Calculated properties

PBEsol + Kubo-Greenwood gives O atoms dispersed at random in the lattice interstices of Al3Ni2 (P-3m1) (defect-to-lattice-site ratio 6.0:100, initial position set by a DFT site search, no thermal displacements, directional average) (remark: not checked against measurements; the interstitials may not be on their most stable site; another site could change it twofold or more; many interstitials left their starting site; not fully relaxed) a residual resistivity of 90.0 μΩ cm and a residual resistivity per defect concentration of 15 μΩ cm per % of sites.

PBEsol + Kubo-Greenwood predicts that randomly distributed substitutional O on N sites in HfN (Fm-3m) (2.9 defects per 100 lattice sites, i.e. 6% of the N sublattice, static lattice, directionally averaged) (remark: not checked against measurements) has a residual resistivity of 8.5 μΩ cm and a residual resistivity per defect concentration of 2.9 μΩ cm per % of sites.

r2SCAN + Kubo-Greenwood on PBEsol geometries gives H atoms dispersed at random in the lattice interstices of W (Im-3m) (N_defects/N_sites = 6.0/100, static ions, directional average) (remark: not checked against measurements) a residual resistivity of 4.4 μΩ cm and a residual resistivity per defect concentration of 0.73 μΩ cm per % of sites.

r2SCAN + Kubo-Greenwood on PBEsol geometries gives antisite disorder in Ni5Al3 (Cmmm) (long-range order parameter 0.76, where 1 is ordered and 0 random, atoms at rest, averaged over directions) (remark: not checked against measurements; a cell changed shape, which a film might not allow) a residual resistivity of 82.7 μΩ cm.

r2SCAN + Kubo-Greenwood on PBEsol geometries predicts that randomly placed interstitial O atoms in Ru (P63/mmc) (12.0 per 100 lattice sites, atoms at rest, averaged over directions) (remark: not checked against measurements) has a residual resistivity of 76.2 μΩ cm and a residual resistivity per defect concentration of 6.4 μΩ cm per % of sites.

r2SCAN + Kubo-Greenwood on PBEsol geometries predicts that randomly distributed substitutional Al on Ti sites in AlTi3 (P6_3/mmc) (6.2 defects per 100 lattice sites, i.e. 8% of the Ti sublattice, static lattice, directionally averaged) (remark: not checked against measurements; unreliable and perhaps mostly an artifact, as the method gives even the perfect crystal a sizable resistivity; the host has few or slow carriers, so it may be off severalfold) has a residual resistivity of 195 μΩ cm and a residual resistivity per defect concentration of 31 μΩ cm per % of sites.

r2SCAN + Kubo-Greenwood on PBEsol geometries gives randomly placed B atoms on Si sites in WSi2 (I4/mmm) (12.2 per 100 lattice sites, or 18% of the Si sites, atoms at rest, averaged over directions) (remark: not checked against measurements; the host has few or slow carriers, so it may be off severalfold) a residual resistivity of 47.9 μΩ cm and a residual resistivity per defect concentration of 3.9 μΩ cm per % of sites.

r2SCAN + Kubo-Greenwood on PBEsol geometries predicts that randomly distributed substitutional Os on Si sites in OsSi (Pm-3m) (6.1 defects per 100 lattice sites, i.e. 12% of the Si sublattice, static lattice, directionally averaged) (remark: not checked against measurements; run without spin, though such a defect may be magnetic; spin-orbit coupling, which is left out, would probably raise it) has a residual resistivity of 167 μΩ cm and a residual resistivity per defect concentration of 27 μΩ cm per % of sites.

PBEsol + Kubo-Greenwood predicts that randomly placed Al atoms on Ir sites in Ir (Fm-3m) (12.0 per 100 lattice sites, atoms at rest, averaged over directions) (remark: not checked against measurements; spin-orbit coupling, which is left out, would probably raise it) has a residual resistivity of 51.1 μΩ cm and a residual resistivity per defect concentration of 4.3 μΩ cm per % of sites.

LDA + Kubo-Greenwood on PBEsol geometries gives N atoms dispersed at random in the lattice interstices of Cu (Fm-3m) (N_defects/N_sites = 5.8/100, static ions, directional average) (remark: not checked against measurements) a residual resistivity of 60.2 μΩ cm and a residual resistivity per defect concentration of 10 μΩ cm per % of sites.

LDA + Kubo-Greenwood on PBEsol geometries predicts that randomly distributed substitutional Ti on Si sites in TiSi2 (Cmcm) (3.0 defects per 100 lattice sites, i.e. 5% of the Si sublattice, static lattice, directionally averaged) (remark: not checked against measurements) has a residual resistivity of 121 μΩ cm and a residual resistivity per defect concentration of 40 μΩ cm per % of sites.

r2SCAN + Kubo-Greenwood on PBEsol geometries predicts that Ti5Si3 (amorphous) (melt-quenched, frozen ions) (remark: this method missed its lab check on glasses; a learned potential made the glass) has a residual resistivity of 208 μΩ cm.

PBEsol + Kubo-Greenwood gives randomly distributed substitutional H on N sites in Ta2N (P-3m1) (6.1 defects per 100 lattice sites, i.e. 18% of the N sublattice, static lattice, directionally averaged) (remark: not checked against measurements) a residual resistivity of 78.4 μΩ cm and a residual resistivity per defect concentration of 13 μΩ cm per % of sites.

PBEsol + Kubo-Greenwood gives randomly distributed substitutional P on Ti sites in Ti (P6_3/mmc) (N_defects/N_sites = 6.2/100, static ions, directional average) (remark: not checked against measurements; many defects may have changed form on relaxing; a cell changed shape, which a film might not allow) a residual resistivity of 144 μΩ cm and a residual resistivity per defect concentration of 23 μΩ cm per % of sites.

LDA + Kubo-Greenwood on PBEsol geometries gives a random distribution of yttrium vacancies in YAl2 (Fd-3m) (5.9 defects per 100 lattice sites, i.e. 18% of the Y sublattice, static lattice, directionally averaged) (remark: not checked against measurements) a residual resistivity of 106 μΩ cm and a residual resistivity per defect concentration of 18 μΩ cm per % of sites.

LDA + Kubo-Greenwood on PBEsol geometries predicts that a random distribution of silicon vacancies in CoSi2 (Fm-3m) (2.9 defects per 100 lattice sites, i.e. 4% of the Si sublattice, static lattice, directionally averaged) (remark: not checked against measurements) has a residual resistivity of 55.5 μΩ cm and a residual resistivity per defect concentration of 19 μΩ cm per % of sites.

r2SCAN + Kubo-Greenwood on PBEsol geometries gives Ir65B35 (amorphous) (melt-quenched, frozen ions) (remark: this method missed its lab check on glasses; a learned potential made the glass) a residual resistivity of 139 μΩ cm.

r2SCAN + Kubo-Greenwood on PBEsol geometries gives randomly distributed substitutional Ir on Si sites in IrSi (Pnma) (3.0 defects per 100 lattice sites, i.e. 6% of the Si sublattice, static lattice, directionally averaged) (remark: not checked against measurements; part may come from the host's own distortion; a cell changed shape, which a film might not allow) a residual resistivity of 172 μΩ cm and a residual resistivity per defect concentration of 57 μΩ cm per % of sites.

LDA + Kubo-Greenwood on PBEsol geometries predicts that randomly distributed substitutional Mo on Si sites in Mo5Si3 (I4/mcm) (6.2 defects per 100 lattice sites, i.e. 17% of the Si sublattice, static lattice, directionally averaged) (remark: not checked against measurements; may be somewhat high, as the method gives the perfect crystal a resistivity too) has a residual resistivity of 117 μΩ cm and a residual resistivity per defect concentration of 19 μΩ cm per % of sites.

LDA + Kubo-Greenwood on PBEsol geometries gives randomly distributed substitutional Hf on Si sites in HfSi2 (Cmcm) (5.9 defects per 100 lattice sites, i.e. 9% of the Si sublattice, static lattice, directionally averaged) (remark: not checked against measurements; many defects may have changed form on relaxing; a cell changed shape, which a film might not allow) a residual resistivity of 171 μΩ cm and a residual resistivity per defect concentration of 29 μΩ cm per % of sites.

r2SCAN + Kubo-Greenwood on PBEsol geometries predicts that chemical (antisite) disorder in NiSi2 (Fm-3m) (long-range order parameter S = 0.50, with 1 fully ordered and 0 fully disordered, static lattice, directionally averaged) (remark: not checked against measurements; a cell changed shape, which a film might not allow; not fully relaxed) has a residual resistivity of 119 μΩ cm.

r2SCAN + Kubo-Greenwood on PBEsol geometries gives randomly distributed substitutional Mo on Si sites in MoSi2 (I4/mmm) (5.8 defects per 100 lattice sites, i.e. 9% of the Si sublattice, static lattice, directionally averaged) (remark: not checked against measurements; the true value may be far higher, owing to localization; the host has few or slow carriers, so it may be off severalfold; run without spin, though such a defect may be magnetic) a residual resistivity of 436 μΩ cm and a residual resistivity per defect concentration of 75 μΩ cm per % of sites.

PBEsol + Kubo-Greenwood predicts that H atoms dispersed at random in the lattice interstices of ScAl3 (Pm-3m) (defect-to-lattice-site ratio 12.0:100, initial position set by a DFT site search, no thermal displacements, directional average) (remark: not checked against measurements; the interstitials may not be on their most stable site; another site could change it twofold or more) has a residual resistivity of 20.9 μΩ cm and a residual resistivity per defect concentration of 1.7 μΩ cm per % of sites.

PBEsol + Kubo-Greenwood gives randomly distributed substitutional Si on Ti sites in TiN (Fm-3m) (5.8 defects per 100 lattice sites, i.e. 12% of the Ti sublattice, static lattice, directionally averaged) (remark: not checked against measurements) a residual resistivity of 55.8 μΩ cm and a residual resistivity per defect concentration of 9.7 μΩ cm per % of sites.